Computed values

PBEsol predicts that monoclinic CoIr3Nb2 (C2/m, monoclinic) has an electronic density of states near the Fermi level (within about 0.4 eV) of 1.293 states/eV per atom, a spin polarization near the Fermi level of -7.27 %, an ω_max(Γ) of the simulation cell of 344.4 cm-1 and a maximum site-projected spin moment of 0.566 μ_B.

rVV10 gives BTe (R-3m) (remark: doubtful: two programs disagree under rVV10) a κph ∥ c at 300 K of 2.394 W/m-K.

PBEsol gives cubic CdSe4Sn3 (Pm-3m, cubic) a calculated energy gap of 0.00 eV.

r²SCAN predicts that tetragonal AgPt (P4/nmm, tetragonal) (4/4 superlattice) has a density of 15.57 g/cc, a mean NN distance of 2.794 Å, an a of 2.810 Å, a c-axis lattice parameter of 16.37 Å, an average distance between Ag and its 12 nearest neighbours of 2.873 Å and an average distance between Pt and its 12 nearest neighbours of 2.804 Å.

r²SCAN predicts that orthorhombic MoSiTa (Cmcm, orthorhombic) has an electronic density of states near the Fermi level (within about 0.2 eV) of 0.467 states/eV per atom, a direction-averaged ωp of 4.613 eV and an orientationally averaged ρλ figure of merit of 12.89 10⁻¹⁶ Ω m².

r²SCAN predicts that tetragonal NbSc4Si4V3 (I-42m, tetragonal) (remark: without LO-TO splitting) has a highest Γ-point phonon frequency of 374 cm-1.

PBEsol gives orthorhombic NiPrSi2 (Amm2, orthorhombic) an electronic density of states near the Fermi level (within about 0.2 eV) of 2.120 states/eV per atom, an average vF of 0.953 10⁵ m/s, a spin polarization near the Fermi level of 73.97 % and a maximum site-projected spin moment of 1.997 μ_B.

MACE-MPA-0 (machine-learned potential) gives orthorhombic Ag4Au (Immm, orthorhombic) a V/N of 18.0 Å³/atom.

rMS-RPBEl gives eta-Hf3N2 (R-3m) (at 4.5 GPa) a V/N of 13.5 Å³/atom.

SCAN predicts that tetragonal FeInRh2 (P4/mmm, tetragonal) has a magnetic moment per atom of 1.16 μ_B/atom.

HISS gives orthorhombic CaGa2Se2Te2 (Cccm, orthorhombic) a conduction-band effective mass of 0.33 m_e.

PET-OMAD-S+D3(BJ) (machine-learned potential) predicts that rhombohedral Al2GaN4Sc (R3m, rhombohedral) has a formation energy of -1.33 eV atom⁻¹.